## monoclinic (P21/c) ZrO2 with Ga on 6.25% of the cation sites and compensating vacancies on 1.56% of the O sites, clamped to the polar phase's (001) plane at +2% biaxial strain, in its own lowest orientation, one quasi-random Zr30Ga2O63 cell
r2SCAN+rVV10 results
Z*(Ga), mean: 3.49 e
Z*(Zr), mean: 5.26 e
Z*(O), mean: -2.61 e

## bare Rh(111), N atom (in C2H6N; bonded to 2 C, and to 2 Rh of the surface) of reacted Ta(NMe2)5 (split into C8H24N4Ta (on Rh) and C2H6N (on Rh)), coverage 1.01 per nm²
r2SCAN ΔSCF on r2SCAN+rVV10 geometries results
remark: its lab check passed, but had no case like this; other products may be lower
N 1s core-level binding energy relative to EF (calibrated against one experimental peak): 398.44 eV

## CH3CCHCC(a) → CH3CCH(a) + C2(a) on the molybdenum (321) surface
harmonic transition-state theory on RPBE//rev-vdW-DF2 results
remark: the barrier may be far too high, as the path may not begin at the reactant's lowest pose
log10 of the forward rate coefficient in s⁻¹ at 200 °C: 3.7
log10 of the forward rate coefficient in s⁻¹ at 300 °C: 5.3
log10 of the forward rate coefficient in s⁻¹ at 400 °C: 6.4
log10(k_rev/s⁻¹) at 300 °C, per site at unit coverages: -1.2

## clean Cu(111), reaction RuO4 → RuO3* + O* at a full inhibitor layer of 1,3-dimethylimidazol-2-ylidene (bound by IMe → C5H7N2* + ½ H2; 3.4 per nm²), 1.48 nm² periodic slab, gas held at 10 Pa
transition-state theory on optB88-vdW//r2SCAN+rVV10 results
remark: not checked against measurements; the inhibitors move aside, over an unknown barrier; the product can fall back, so it assumes a further step that takes 1 s; with estimated vibrations
log10(r_net / s⁻¹) per site at 150 °C, competing reactions neglected: -4.2
log10(r_net / s⁻¹) per site at 250 °C, competing reactions neglected: -3.3
log10(r_net / s⁻¹) per site at 350 °C, competing reactions neglected: -2.6

## an O vacancy with added N near the interface of amorphous Al2O3 on amorphous InGa3Zn2O8, 1.2 Å into the amorphous Al2O3 from interface 1
HSE06 results
remark: one site in one model; a nearby site is lower; a lower state of another sort isn't counted; includes a wider rearrangement of the stack; a lower structure may be missing; not checked against measurements
nitrogen binding energy (positive when bound, relative to the free atom) for a charge-conserving reaction at q = +2: 2.28 eV
Eb(N) at EF = EV of a-InGa3Zn2O8 (vs. free N atom, Eb > 0 means bound): 3.45 eV
binding energy with respect to atomic N (positive = exothermic binding) at EF = EV + Eg/2 of amorphous InGa3Zn2O8: 2.28 eV
binding energy with respect to atomic N (positive = exothermic binding) at EF = EC of amorphous InGa3Zn2O8: 5.48 eV

## F interstitial at the coincidence interface between tetragonal WSi2(110) and Ta-terminated TaN(0001) (WC structure), most stable site, solute coverage 1 atom per 0.71 nm², 4:9 coincidence cell, 0.2° rotation, TaN strained 3.1% and 2.3%
r2SCAN results
remark: an idealized interface, with no sites tried inside the TaN
distance between the fluorine solute and its closest tantalum neighbor: 1.99 Å
distance between the fluorine solute and its closest nitrogen neighbor: 2.44 Å
distance between the fluorine solute and its closest silicon neighbor: 2.66 Å
F solute charge from Bader analysis: -0.80 e
site volume of the F solute from Voronoi tessellation: 11.1 Å³

## gaseous WCl3Br2⁻, triplet, anion of: dibromotrichlorotungsten
ωB97X-D3(BJ) results
stockholder (Hirshfeld) charge on W: 0.32 e
per-atom Cl Hirshfeld charge: -0.20 e
per-atom Br Hirshfeld charge: -0.36 e
Hirshfeld spin population on the W atom: 1.58
Hirshfeld Nα − Nβ for each Cl atom: 0.07
Hirshfeld Nα − Nβ for each Br atom: 0.12

## NaPd3Si2 in Imm2, r2SCAN structure, axes c < a < b
r2SCAN+SOC + Boltzmann transport with a constant mean free path results
remark: not checked against measurements
orbital magnetoresistance with the field perpendicular to the current (three-axis average, field × mean free path = 100 T nm): 1.9 %
orbital magnetoresistance with the field perpendicular to the current (three-axis average, field × mean free path = 1000 T nm): 58 %
longitudinal orbital magnetoresistance Δρ/ρ at Bℓ = 100 T nm, averaged over three axes: 0.73 %
longitudinal orbital magnetoresistance Δρ/ρ at Bℓ = 1000 T nm, averaged over three axes: 13 %

## a-Al2O3 with a surface OH coverage of 7.2 per nm², reaction C4H12NOSi* + H* → C4H13NOSi at a full inhibitor layer of bis(dimethylamino)dimethylsilane (bound by SiMe2(NMe2)2 + H* → SiC4H12N* + C2H7N; 1.8 per nm²), 1.11 nm² supercell
ωB97M-V//r2SCAN+rVV10 results
remark: r2SCAN+rVV10 missed its lab check on layers' densities and losses; one patch of a glass that a learned potential made; the slab has a lower form
barrier height: 0.55 eV
ΔE_rxn (adsorbed products): 0.39 eV
ΔE_rxn (separated products): 1.78 eV
gaseous product desorption energy: 1.39 eV

## formation of the [Cr(OH)4(H2O)2]⁻ anion by H⁺ release from aqueous [Cr(OH)3(H2O)3]
ωB97M-V/SMD//B3LYP-D4 with no outer waters and a literature proton hydration energy results
remark: this method missed its lab check; the method's mean absolute error on like measurements is 4.1 log units
acid dissociation constant (pKa) at 25 °C: 10.0
ΔG° of reaction at 25 °C: 57.0 kJ/mol

## the gas-phase dissociative ionization e⁻ + SnOCl2 → SnCl2⁺ + O + 2 e⁻
B2GP-PLYP-D3(BJ)//ωB97X-D3(BJ) results
remark: not checked against measurements
thermodynamic energy threshold E_thr at 0 K: 12.23 eV

## monoclinic zirconia, zirconium vacancy (V_Zr), charge -3, spin 1/2, about C1 symmetry, nucleus: Zr with 7 O at 2.07 to 2.25 Å, 3.2 Å from the atom with the most spin
r2SCAN on HSE06 geometries results
remark: this charge is never the stable one; the isotropic part is numerically unsure by about 3 MHz; the isotropic part lacks core polarization; in a test radical the isotropic part was over 25% off the all-electron value
isotropic component of the ⁹¹Zr hyperfine tensor: 2.31 MHz

## gaseous CI, name: iodomethylidyne radical
ωB97M-V without VV10//ωB97X-D3(BJ) results
remark: not checked against measurements
α_iso (static, electronic): 6.96 Å³

## decomposition of surface-bound IrF6 to surface-bound IrF5 and F on Ir(111) with 11.6 coadsorbed Al atoms per nm², surface cell area 1.03 nm²
optB88-vdW//rev-vdW-DF2 results
remark: the same calculation in rev-vdW-DF2 missed its lab check on clean surfaces' barriers; the surface itself rearranges; the search may have missed a lower arrangement of the layer; no saddle was found on the path; it binds differently on the clean surface; further bonds break past the saddle
change in energy of the proposed path's highest point on going from the clean to the covered surface, both measured from the gas: -4.89 eV

## initially bare Si0.5Ge0.5(100), with buckled dimers (p(2×2)), after adsorbing 3.3 F per nm², 1.23 nm² surface cell
HSE06//r2SCAN+rVV10 results
remark: one random arrangement of the alloy; r2SCAN+rVV10 missed its lab check on level shifts
vacuum-referenced VBM of the slab's upper half: -6.09 eV
CBM of the slab's upper half vs. vacuum: -5.21 eV

## alpha-quartz silica, pair made of interstitial copper and carbon replacing silicon (Cu_i–C_Si), charge 0, spin 1/2, about C2 symmetry, nucleus: Cu with 2 O at 1.78 Å and 1 C at 1.91 Å, part of the defect and with the most spin
HSE06 results
remark: transition-metal guests' couplings missed their lab check; the orbital term is left out, and may be large
axial hyperfine parameter b of copper-63 (A∥ = a_iso + 2b): -247 MHz

## elementary step SiCl2I* → SiCl2* + I* on the Ru/Si-terminated (110) surface of RuSi in the CsCl structure type
RPBE//rev-vdW-DF2 results
remark: not checked against measurements
energy of reaction with all species adsorbed separately: -0.13 eV

## gaseous PO2I, name: iododioxophosphorus
ωB97X-D3(BJ) results
phosphorus–oxygen distance (centre to ligand): 1.451 Å
distance between P and I: 2.344 Å
∠I–P–O: 113 degrees
∠O–P–O: 134 degrees

## amorphous ternary oxide containing indium and gallium in a mole ratio of 2 to 1, In atom (bonded to 7 O; 2.66 Å from the defect) at an O vacancy holding two H (charge +2; as one H on metal and a hydroxyl; the missing O was bonded to 4 In; nearest metals In at 2.1 Å, In at 2.2 Å, In at 2.3 Å, In at 2.6 Å and In at 3.6 Å)
HSE06 on r2SCAN geometries results
remark: such values missed their lab check, which had only other elements; a learned potential made the glass; the sign means little, as η is near 1
indium-115 quadrupolar coupling C_Q: -300 MHz

## an isolated pair of neutral Hf and Ta atoms, lowest electronic state found, positive if the Ta end is positive
scalar-relativistic r2SCAN results
electric dipole moment μ(r = 1.5 Å): -0.37 D
electric dipole moment μ(r = 1.6 Å): -0.56 D
electric dipole moment μ(r = 1.8 Å): -0.80 D
electric dipole moment μ(r = 2 Å): -0.65 D
electric dipole moment μ(r = 2.2 Å): -0.44 D

## the reaction Si2H6* → 2 SiH3* on Si-terminated C54-TiSi2(111) precovered with 8.8 Si per nm², 1.36 nm² cell
rev-vdW-DF2 results
remark: not checked against measurements
energy of reaction with all species adsorbed separately: -0.87 eV

## monoclinic Hf0.5Zr0.5O2, space group P21/c, doped with iron (18.8% of cation sites) and containing 4.69% compensating oxygen vacancies, zero pressure, one Hf13Zr13Fe6O61 SQS
r2SCAN+rVV10 results
remark: an electronic state is unsure
effective coordination number around O: 3.3
d_mean(O), bond length: 2.100 Å

## titanium-doped tetragonal-phase Hf0.5Zr0.5O2 (P42/nmc), doping level 6.25% of cation sites, in-plane cell vectors of the polar phase's (001) plane scaled by -2% biaxial strain, own orientation of lowest energy, one special quasi-random Hf15Zr15Ti2O64 cell
r2SCAN+rVV10 results
remark: not checked against measurements
direction-averaged optical permittivity: 5.04

## Be-doped rock-salt MgO (2 Be replacing Mg in 16 formula units), single SQS, (001) film under +1% biaxial strain, space group P1, pseudocubic axes a ≤ b
PBEsol results
remark: the same calculation in PBEsol on the r2SCAN+rVV10 structure missed its lab check
a-axis high-frequency permittivity ε∞: 3.21
ε∞ along b: 3.23
high-frequency dielectric constant along c: 3.19

## free-standing (100) slab of polar orthorhombic (Pca21) Hf0.5Zr0.5O2 with 2 cation layers, polarization along the c axis, alternating Hf/Zr layers, coverage of 2 H2O per 26 Å² on each surface
r2SCAN+rVV10 results
remark: not checked against measurements
E − E_ref (ref.: bulk monoclinic P21/c with isolated H2O at 0 K): -26.3 meV per cation
bulk energy of the parent phase with respect to monoclinic P21/c bulk: 38.7 meV per cation

## gaseous MoO(acac)2⁻, quartet, anion of: bis(acetylacetonato)oxomolybdenum
B2GP-PLYP-D3(BJ)//ωB97X-D3(BJ) results
remark: a ground state's spin is unsure
doublet-state electronic energy with respect to the quartet state: 0.04 eV

## an isolated pair of neutral Cl and Hf atoms, lowest electronic state found, relative to the separate atoms
scalar-relativistic MP2 results
remark: not checked against measurements
pair interaction energy at an interatomic distance of 0.4 Å: 3311.2 eV
pair interaction energy at an interatomic distance of 0.45 Å: 2333.1 eV
pair interaction energy at an interatomic distance of 0.5 Å: 1666.3 eV
pair interaction energy at an interatomic distance of 0.6 Å: 904.4 eV
pair interaction energy at an interatomic distance of 0.7 Å: 531.8 eV
pair interaction energy at an interatomic distance of 0.8 Å: 326.3 eV

## monoclinic (P21/c) HfO2 with Sc on 18.8% of the cation sites and compensating vacancies on 4.69% of the O sites, stress-free, one quasi-random Hf26Sc6O61 cell
r2SCAN results
remark: not checked against measurements
direction-averaged optical permittivity: 4.43

## amorphous indium gallium zinc oxide with an atomic ratio of In:Ga:Zn = 1:2:1, Ga atom (neighbours O at 1.82, 1.88 and 1.92 Å; nearest metal Zn at 3.17 Å; 1.9 Å from the defect) with the most spin in its sphere at an O vacancy (charge +1; the missing O was bonded to 1 In, 1 Ga and 1 Zn; nearest metals Ga at 1.9 Å, Zn at 2.3 Å, In at 2.5 Å, Ga at 3.2 Å and Zn at 3.2 Å)
r2SCAN results
remark: a learned potential made the glass; this form is never the stable one in HSE06
s-orbital spin population in the atom's PAW sphere: 0.105 electrons
np↑ − np↓ within the atomic PAW sphere: 0.085 electrons
net spin of d character in the atom's projector augmented-wave sphere: 0.008 electrons

## gaseous [GaCl2(OH)]2
PBE0-D3(BJ) results
d(Ga-Cl), centre to ligand: 2.117 Å
d(Ga-O), centre to ligand: 1.922 Å
IAO net atomic charge on the central gallium atom: 0.97 e
atoms-in-molecules (AIM) charge of the central Ga atom: 1.79 e
interatomic distance between the two central atoms: 2.899 Å

## WAl12 in No. 204, r2SCAN-optimized geometry
LAK + Boltzmann transport with a constant relaxation time results
remark: the same calculation in r2SCAN missed its lab check on Hall coefficients for a constant mean free path
ordinary low-field Hall coefficient RH at 295 K (negative for electrons): -4.19 ×10⁻¹⁰ m³/C

## gaseous AlCl2(SH), name: dichloro(sulfanyl)aluminium
B2GP-PLYP-D3(BJ)//ωB97X-D3(BJ) results
remark: not checked against measurements
vertical IE: 10.56 eV
adiabatic ionization energy: 10.02 eV
adiabatic electron affinity (EA_a): 1.10 eV
VDE (anion): 2.28 eV